Computed values

crystal & method & remark & log10 of the desorption rate constant in s⁻¹ (200 °C) & log10 of the desorption rate constant in s⁻¹ (300 °C) & log10 of the desorption rate constant in s⁻¹ (400 °C) \\
\hline
BI$_3$ on Mo(321) & detailed balance with unit sticking on rev-vdW-DF2 & this method missed its lab check on binding energies; an adsorbate has partly split; some starts fell apart, so it may be short-lived & -8.3 & -4.1 & -1.2 \\
SiH$_2$F$_2$ adsorbed on Si-terminated IrSi(011) (axes b < a < c) & detailed balance with unit sticking on optB88-vdW//rev-vdW-DF2 & the same calculation in rev-vdW-DF2 missed its lab check on binding energies; some starts fell apart, so it may be short-lived & 12.1 & 12.5 & 12.8 \\